Calculated properties

Kurrol's salt KPO3 was studied in r2SCAN+SOC, where its SOC-induced valence-band spin splitting equals 0.00 meV, its valence-band spin-splitting strength α_v equals 0.00 eV Å, its conduction band spin-splitting energy equals 0.00 meV and its conduction band spin splitting parameter α_c equals 0.00 eV Å.
Rh3InSnS2 (R-3m) was studied in r²SCAN, where its calculated direct band gap equals 0.37 eV and its calculated energy gap including spin-orbit interaction equals 0.18 eV.
Within HSE, AuSO4 (Pbca) is found to have a calculated direct band gap of 3.12 eV, a calculated energy gap including spin-orbit interaction of 3.14 eV and a calculated lowest direct bandgap including spin-orbit interaction of 3.14 eV.
2H-BaNiO3 (P63/mmc) was studied in r2SCAN+U, where its ΔE(VB1–VB2) equals 0.00 eV.
Within r²SCAN, picromerite (K2Mg(SO4)2·6H2O) is found to have a H–O nearest-neighbor distance of 0.98 Å, a S–O nearest-neighbor distance of 1.48 Å, a Mg–O nearest-neighbor distance of 2.02 Å and a K–O nearest-neighbor distance of 2.71 Å.
SrRh6GeAs3 (P-6m2) was studied in r²SCAN, where its enthalpy of formation equals -0.70 eV per atom.
Within r2SCAN shifted to the HSE06 gap, Cs2Ce(BO3)2 (R-3m) is found to have a n(0) of 1.81, an optical dielectric constant of 3.27, a real part of the complex refractive index at 589 nm of 1.86, a long-wavelength Δn of 0.135, an optical anisotropy Δn (589 nm) of 0.160 and an Abbe number of 18.
Within r²SCAN, Sr3Fe2Cu2As4 (P2/c) is found to have a Cu–As nearest-neighbor distance of 2.41 Å, a Fe–As nearest-neighbor distance of 2.42 Å and a Sr–As nearest-neighbor distance of 3.09 Å.